Simulation summary

Crystal; Symmetry; Case; Functional; Remark; Result
baddeleyite-type HfO2; -; carbon incorporated on the oxygen sublattice (C(O)), O site with 3 Hf ligands, mean bond length 2.08 Å, net spin moment 0 μB when the charge is +6 and 1 μB when it is +5; DD-r2SCAN; "it has rearranged away from the named sites; one charge is never the lowest (negative U); an unsure charge correction; the host also self-traps holes; such values missed their lab check"; "vertical emission energy if radiative (hole capture at charge +5) 0.80 eV; vertical photoionization energy (hole release from charge +6) 4.86 eV"
beta-Si3N4; -; magnesium incorporated on the silicon sublattice (Mg(Si)), total magnetic moment 2 μB for q = 0 and 1 μB for q = -1; DFT-r2SCAN; "depends on the cell's size; such energies were too low in their lab check"; "vertical emission energy if radiative (electron capture at charge 0) 4.45 eV; vertical photoionization energy (electron release from charge -1) 4.97 eV; vertical photoionization energy (hole release from charge 0) 0.54 eV"
4H-SiC; P6_3mc; silver incorporated on the silicon sublattice (Ag(Si)), hexagonal Si site, spin moment 3 μB in charge state 0 and 2 μB in charge state -1; DFT-HSE06; "the spin is unsure; such energies were too low in their lab check"; "vertical emission energy if radiative (electron capture at charge 0) 1.40 eV; vertical photoionization energy (electron release from charge -1) 1.93 eV; vertical emission energy if radiative (hole capture at charge -1) 1.21 eV; vertical photoionization energy (hole release from charge 0) 1.74 eV"